Calculated properties

Crystal & Space group & Case & Theory & Bulk modulus B [GPa] \\
\hline
Ge2 Hf1 Si2 Ti2 Zr1 & Pm & (1+1) SL & PET-MAD-S 1.6 (machine-learned potential) & 126 \\